Calculated properties

## KScS$_{2}$ (R-3m), positive charge carriers (holes)
r2SCAN + SOC results
Seebeck coefficient at 600 K (doping 1e+18 per cm³): 639 μV/K
Seebeck coefficient at 600 K (doping 1e+19 per cm³): 442 μV/K
Seebeck coefficient at 600 K (doping 1e+20 per cm³): 252 μV/K
Seebeck coefficient at 600 K (doping 1e+21 per cm³): 83 μV/K

## Ga$_{5}$As$_{3}$S$_{3}$ (Pmm2), n-type carriers
r2SCAN + SOC results
Seebeck coefficient at 600 K (doping 1e+18 per cm³): -400 μV/K
Seebeck coefficient at 600 K (doping 1e+19 per cm³): -222 μV/K
Seebeck coefficient at 600 K (doping 1e+20 per cm³): -103 μV/K